Within ωB97M-V//r²SCAN+rVV10, the reaction N-H* + AlCl3 → N-AlCl2* + HCl (first ligand exchange) on α-cristobalite SiO2(101) with 4.9 NH2 per nm² (1.63 nm² cell) (remark: not checked against measurements; the surface is metastable, as it has a lower form) is found to have a binding energy before reaction (negative if bound) of -2.30 eV, an energy of the separated products relative to the separated reactants of -0.91 eV, an E_rxn at the most stable site found (separated products vs. separated reactants) of -0.96 eV, a reaction energy ΔE, separated reactants → adsorbed products (before desorption) of -1.29 eV and a desorption energy E_des (gaseous product) of 0.38 eV.